First-principles data

Compound; Symmetry; System; Functional; Remark; Result
AlIn3P2Sb2; Cmm2; at 3 GPa; DFT-PBEsol; doubtful: the gap is so narrow that the bands may be inverted; directionally averaged hole effective mass (harmonic mean) 0.128 m₀
GeHf2O8Sn; Cmm2; at 4 GPa; DFT-r2SCAN; -; directionally averaged hole effective mass (harmonic mean) 1.827 m₀
CdGe2O7Sn; C2; -2.4% biaxial strain in the (001) plane; DFT-PBEsol; -; "directionally averaged hole effective mass (harmonic mean) 2.371 m₀; ΔE vs. the undeformed cell 7.698 meV per atom; mean in-plane stress (negative in compression) -3.851 GPa"
MnZnO3; R32; -; DFT (LDA); doubtful; directionally averaged hole effective mass (harmonic mean) 4.787 m₀
WMo3S4Te4; Pm; -; rev-vdW-DF2; -; directionally averaged hole effective mass (harmonic mean) 1.288 m₀
AlGa3N4; P3m1; +1% biaxial strain in the (0001) plane, other dimensions held; GLLB-SC; -; directionally averaged hole effective mass (harmonic mean) 0.526 m₀
AlBN2; R3m; -0.5% uniaxial strain along [0001]; SCAN; doubtful; directionally averaged hole effective mass (harmonic mean) 0.675 m₀
BaSrHfPbO6; F-43m; -; LAK; doubtful; directionally averaged hole effective mass (harmonic mean) 1.314 m₀